Crystal; Space group; Case; Method; Remark; Result
Ag2CdSiTe2Se2; C2; Te vacancy, in the growth that favours it most; r²SCAN+rVV10 with HSE06 band edges; -; formation energy with Fermi level in mid gap 1.63 eV
Y7ScO12; C2/c, no. 15; -; r2SCAN; -; volume 15 Å³ per atom
Mg2SnSiP4; I-4, no. 82; vacant phosphorus site (Va_P); HSE06; further charges may be stable; "transition level above valence band (+3/+1) 0.16 eV; transition level below conduction band (+3/+1) 2.18 eV; transition level above valence band (+1/0) 1.24 eV; transition level below conduction band (+1/0) 1.10 eV; transition level above valence band (0/-1) 1.58 eV; transition level below conduction band (0/-1) 0.77 eV"
Ba3In2P4; C2/c; (110) surface, ending in Ba over P, from the bulk band edges; r²SCAN+rVV10; -; ionization energy 3.2 eV
SmOF; R-3m; Mg on Sm's site, in the growth that favours it most; r²SCAN with HSE06 band edges; further charges may be stable; "formation energy with Fermi level at valence band top (charge 0) 2.48 eV; formation energy with Fermi level at valence band top (charge -1) 3.90 eV"
Sc2Pt2In; P4/mbm; (110) surface, ending in Sc over Pt; r2SCAN; -; work function 3.4 eV
monoclinic hafnium oxide; P21/c, no. 14; complex of indium substituting for hafnium and lanthanum substituting for hafnium (In_Hf–La_Hf); HSE06; -; net spin moment (charge -2) 0 μB
α-alumina; -; complex of lanthanum substituting for aluminum and yttrium substituting for aluminum (La_Al–Y_Al); r2SCAN; -; "binding energy (positive if they attract) (La_Al(+1) + Y_Al(+1) → La_Al–Y_Al(+2)) 0.28 eV; binding energy (positive if they attract) (La_Al(+1) + Y_Al(0) → La_Al–Y_Al(+1)) 0.34 eV; binding energy (positive if they attract) (La_Al(0) + Y_Al(0) → La_Al–Y_Al(0)) 0.19 eV"
CdSnF6; R-3, no. 148; vacant fluorine site (Va_F); HSE06; -; "transition level above valence band (+1/-1) 4.93 eV; transition level below conduction band (+1/-1) 1.32 eV"
YPtAl2; Cmcm; (010) surface, ending in Y over 2 Al; r2SCAN; -; outer atoms move out from slab middle (Y) -0.13 Å
CaGe2P2; R-3m; -; r²SCAN+rVV10; -; "nearest neighbours (Ge–P) 2.49 Å; nearest neighbours (Ca–P) 2.90 Å"
BaSrPtAl; R3m; -; r²SCAN+rVV10; -; calculated band gap with spin-orbit coupling 0.00 eV
AgCu2PSe4; I-42m; (110) surface, ending in Se over 2 Cu, from the bulk band edges; HSE06; -; electron affinity 4.8 eV
(100) ZrRuRhAl surface; F-43m, no. 216; terminated by half a plane of RuRh over ZrAl; r2SCAN; -; tensile surface stress averaged over directions 2.6 N/m
Ba2ZnN2; I4/mmm; (101) surface, ending in Ba over N, from the bulk band edges; r2SCAN; The ionisation energy lies outside the usual range, so it may be wrong; ionization energy 1.7 eV
Sr6Sc2Al4O15; C2, no. 5; scandium-on-aluminum antisite defect (Sc_Al), site 4c at 0.19 0.04 0.76; r²SCAN with HSE06 band edges; further charges may be stable; "transition level above valence band (0/-2) 5.20 eV; transition level below conduction band (0/-2) 0.58 eV"